interfacial N dangling bond backed by two Si and one Al, with H added, in Si3N4 on the polar faces of Al0.25Ga0.75N, 1.1 Å on the a-Si3N4 side of interface 1, Al0.25Ga0.75N(0001) metal face by HISS (remark: one site in one model; a lower structure may be missing; not checked against measurements) → energy of reaction for passivation, with the atomic chemical potential fixed by H2 molecules and E_F at the centre of the Al0.25Ga0.75N band gap (negative if energy is released) -1.54 eV
the reaction MoCl3* → MoCl2* + Cl* on Si-terminated Mo3Si(110) precovered with 17.7 Si per nm², 1.35 nm² cell by rev-vdW-DF2 (remark: this method missed its lab check on clean surfaces' barriers; the surface itself rearranges; the search may have missed a lower arrangement of the layer; the clean surface's value is doubtful) → ΔE_a,app (covered − clean), with gas-phase reference states 0.38 eV
In-Gd co-doped wurtzite AlN with 8.33% In and 8.33% Gd on the cation sites, σ = 0, Al40In4Gd4N48 SQS (one configuration), lowest path found for P reversal of 48 f.u., no constraint on the path by DFT-PBEsol (remark: not checked against measurements) → ΔE_sw (switching barrier) 81.8 meV per formula unit
amorphous In-Ga-O with In:Ga = 3:1, O atom (bonded to 3 In and 1 Ga; 3.56 Å from the defect) at an O vacancy holding two H (charge +2; as one H on metal and a hydroxyl; the missing O was bonded to 3 In and 1 Ga; nearest metals Ga at 2.0 Å, In at 2.1 Å, In at 2.2 Å, In at 2.4 Å and In at 3.6 Å) by DFT (r2SCAN) (remark: such values missed their lab check; a learned potential made the glass) → C_Q(¹⁷O) -2.28 MHz, asymmetry parameter η of the electric field gradient tensor 0.55
ZrO2 (polar orthorhombic, No. 29) doped with V on 6.25% of cation sites and N on 3.12% of anion sites, σ = 0, Zr30V2O62N2 SQS (one configuration), monodomain, direction 1 = longest axis, direction 3 = +P defined from the fluorite structure by DFT (r2SCAN) (remark: not checked against measurements; functionals disagree widely) → piezoelectric strain coefficient d33 -1.5 pm/V, clamped-film piezoelectric coefficient d33,f along c -4.30 pm/V
Pmc21 MgZnO2 doped with 1.3×10^21 cm^-3 Mo on Mg sites (6.25% substitution), ordered alloy, periodic array of neutral dopants, at the undoped r2SCAN lattice, site symmetry 1, no spin-orbit coupling by HSE06 on r2SCAN geometries (remark: not checked against measurements; another form is close in energy, and other methods may prefer it; one dopant per cell can't show mixed charge states) → free-electron-to-donor ratio n/N_D 1
amorphous Ga-Zn-O with Ga:Zn = 2:1, O atom (bonded to 2 Ga and 1 Zn; 3.89 Å from the defect) at an O vacancy with one H 3.6 Å away (charge -1; as H on metal; the missing O was bonded to 2 Ga and 1 Zn; the metals nearest to the vacant site are Ga at 1.5 Å, Ga at 1.6 Å, Zn at 2.1 Å, Ga at 3.2 Å and Ga at 3.2 Å) by DFT (r2SCAN) (remark: not checked against measurements; a learned potential made the glass; metals trap two of the electrons; includes a lasting rearrangement of the glass; without the cell's charged background, about 0.2 eV higher per unit of positive charge; with the core hole its sign may differ) → initial-state O 1s core-level binding energy shift relative to the O average in the defect-free film -0.32 eV, defect-induced initial-state shift in the O 1s binding energy of the same atom -0.02 eV
GaAs (gallium(III) arsenide), arsenic-vacancy pair (As_{Ga}–v_{Ga}), charge 0, spin 1/2, about C1 symmetry, nucleus: As with 3 Ga at 2.42 to 2.45 Å, 3.66 Å from the atom with the most spin by r2SCAN on HSE06 geometries (remark: probably depends on the cell's size) → integrated spin magnetization in the atom's Voronoi volume 0.037 electrons
α-Al2O3(0001) slab with O exchanged for 2 F at a density of 5.1 per nm², starting from the clean surface, recoil ejection of AlF from the surface, outward-normal kick to the whole AlF group incl. shared ligands, 2 Al-O, 2 Al-F and 1 F-Al bonds to the surface, Al 1.70 Å below the highest atom, 1.37 nm² cell, 0 K by r2SCAN+rVV10 on r2SCAN geometries (remark: not checked against measurements) → E_removal (neutral AlF to infinite separation, unrelaxed) 13.06 eV
the reactant complex of the gas-phase reaction MoH2Cp2 + Si(NH2)(OSiH3)3 → MoH(NH2)Cp2 + SiH(OSiH3)3, singlet; second reactant: a molecular model of an amino group on oxide; surface modeled: silicon oxynitride by r2SCAN-D4//ωB97X-D3(BJ) (remark: not checked against measurements) → enthalpy change from the free reactants at 298 K -35.0 kJ/mol
amorphous InGaZnO4 of low density (5.53 g/cm³), Ga atom (neighbours O at 1.83 and 1.86 Å; H at 1.73 Å; nearest metal Zn at 3.00 Å; 1.73 Å from the defect) with the most spin in its sphere at an O vacancy holding one H (charge 0; as H on metal; the missing O was bonded to 1 Ga and 2 Zn; nearest metals Zn at 1.6 Å, Zn at 1.8 Å, Ga at 2.2 Å, Zn at 3.3 Å and Ga at 3.3 Å) by LAK on r2SCAN geometries (remark: a learned potential made the glass; this form is never the stable one in HSE06) → s-projected atomic spin population (PAW sphere) 0.172 electrons, l = 1 projected spin population in the atom's PAW augmentation sphere 0.129 electrons, n_d↑ − n_d↓ in the atom's PAW sphere -0.001 electrons
gaseous AlH2(NEtMe2), name: (ethyldimethylamine)dihydridoaluminium by G0W0@ωB97X-D3(BJ)//ωB97X-D3(BJ) (remark: not checked against measurements) → binding energy of the occupied level numbered 7 from the HOMO, degenerate sets counted once 13.2 eV, binding energy of the occupied level numbered 8 from the HOMO, degenerate sets counted once 13.2 eV, binding energy of the occupied level numbered 9 from the HOMO, degenerate sets counted once 13.3 eV, binding energy of the occupied level numbered 10 from the HOMO, degenerate sets counted once 13.7 eV, binding energy of the occupied level numbered 11 from the HOMO, degenerate sets counted once 14.1 eV, binding energy of the occupied level numbered 12 from the HOMO, degenerate sets counted once 14.7 eV
amorphous In-Zn-O with In:Zn = 1:3, O atom (bonded to 4 Zn; 3.55 Å from the defect) at an O vacancy (charge +2; the missing O was bonded to 1 In and 3 Zn; nearest metals Zn at 2.3 Å, Zn at 2.3 Å, Zn at 2.5 Å, In at 2.5 Å and Zn at 3.1 Å) by LAK on r2SCAN geometries (remark: such values missed their lab check; a learned potential made the glass; includes a lasting rearrangement of the glass; the sign means little, as η is near 1) → C_Q(¹⁷O) 2.07 MHz
BN (boron nitride) (space group F-43m), boron on the nitrogen site, charge 0, spin 1, about Cs symmetry, nucleus: B with 4 B at 1.59 to 1.74 Å, part of the defect and with the most spin by hybrid DFT (HSE06) (remark: the ground state is unsure) → ¹¹B quadrupolar coupling constant C_Q -3.79 MHz, η_Q 0.10, integrated spin magnetization in the atom's Voronoi volume 0.724 electrons, s-projected spin magnetization within the atom's PAW sphere 0.019 electrons, local p-channel spin population (PAW-sphere projection) 0.542 electrons
Si2N2O (disilicon dinitride oxide) (space group Cmc21), cobalt dopant on a silicon site, charge -1, spin 2, about C1 symmetry, nucleus: Si with 1 O at 1.63 Å and 3 N at 1.68 to 1.74 Å, 3.06 Å from the atom with the most spin by r2SCAN on HSE06 geometries (remark: the isotropic part lacks core polarization) → ²⁹Si a_iso -2.54 MHz, ²⁹Si anisotropic HFCC A_aniso (A∥ = A_iso + 2A_aniso) -0.60 MHz
bare Ge(100) with asymmetric dimers in a p(2×2) arrangement, reaction SiH2Cl2 → SiH2Cl* + Cl* (dissociative adsorption), 1.28 nm² simulation cell by rev-vdW-DF2//r2SCAN+rVV10 (remark: not checked against measurements) → pre-reaction adsorption energy, negative when bound -0.40 eV, reaction energy from separated reactants to product -1.14 eV, energy of reaction from isolated reactants to product, at the best site identified -1.27 eV
COOH adsorbed on Rh(111) precovered with 1.3 (Cp) per nm², 1.57 nm² cell by r2SCAN+rVV10//rev-vdW-DF2 (remark: the same calculation in rev-vdW-DF2 missed its lab check on clean surfaces; the slab's lower magnetic state isn't used) → energy of formation from H2O(g), CH4(g) and H2(g) 1.13 eV
interstitial H near the interfaces of the Hf0.5Zr0.5O2/SiO2 stack on Si(001), d = 1.3 Å into a-SiO2 from interface #1, Si(001) (upper face)/SiO2, CN = 1 (to Si) for q = +1, CN = 1 (to Si) for q = -1 by TASK (remark: one site in one model; shallow levels aren't counted; its rebonding leaves an atom further out short of a bond; its depth differs with its charge) → thermodynamically stable charge state with the Fermi level at the Si valence band maximum 1 e, q(E_F = E_C), Si -1 e
polar Pca2_1 Hf0.5Zr0.5O2(001) slab between the (110) faces of two tungsten electrodes shorted together, 8 cation planes thick, ordered alloy, bcc W strained to fit the film, abrupt single-domain model, polarization counted from cubic fluorite, with Hf in place of all the outermost cations at its top interface, at the top electrode by RPBE on r2SCAN+rVV10 geometries (remark: the same calculation in r2SCAN+rVV10 missed its lab check; includes any change in the interface's bonding) → change in the interfacial barrier E_C − E_F on ferroelectric switching (P away from minus toward the electrode) -0.46 eV
glassy Ga2O3, O atom (bonded to 3 Ga; 3.15 Å from the defect) at interstitial H (charge +1; as a hydroxyl; nearest metals Ga at 2.5 Å, Ga at 2.5 Å, Ga at 2.7 Å, Ga at 2.9 Å and Ga at 3.1 Å) by DFT (r2SCAN) (remark: not checked against measurements; a learned potential made the glass; without the cell's charged background, about 0.2 eV higher per unit of positive charge; with the core hole its sign may differ) → initial-state O 1s core-level binding energy shift relative to the O average in the defect-free film -0.25 eV, defect-induced initial-state shift in the O 1s binding energy of the same atom 0.06 eV
model 3 of the SiO2/Si(001) interface, Si atom (bonded to 1 H at 1.69 Å and 4 Si at 2.34 to 2.49 Å; bonded to the added H; 7.8 Å into the Si from the other interface) at interstitial H (charge -1; 8.9 Å into the Si from the interface) in a stack by r2SCAN ΔSCF on HSE06 geometries (remark: atoms' shifts narrowly missed their lab check; one small model of the interface; the frozen core made Si's shifts 12% too large in test molecules) → ΔE_B(Si 2p) referenced to the mean E_B inside the Si without the defect -0.47 eV
ordered Hf0.5Zr0.5O2 (space group Pc), nitrogen-scandium pair (N_{O}–Sc_{Hf}), ordered phase of the alloy, minimum-energy defect configuration at each q by hybrid DFT (HSE06) (remark: its two charges lie on unlike sites or axes; not checked against measurements) → (0/+1) thermodynamic transition level above the valence band edge 2.07 eV, shift per unit pressure of the (+1/0) defect level measured from the valence band edge, E_T − E_V -2 meV/GPa, pressure coefficient of the (+1/0) transition level relative to the conduction band, as depth below the CBM 13 meV/GPa
LiAl (lithium aluminide) (space group Fd-3m), rearranged defect that replaces one Al with N by RPBE + defect scattering theory (remark: not checked against measurements) → dρ_0/dc (c → 0) 140 μΩ cm per at.%
amorphous Ga-Zn-O with Ga:Zn = 5:1, O atom (bonded to 3 Ga at 1.84 to 1.95 Å), undefected host, quenched structure no. 3 by LAK on r2SCAN geometries (remark: such values missed their lab check; a learned potential made the glass) → C_Q(¹⁷O) 5.74 MHz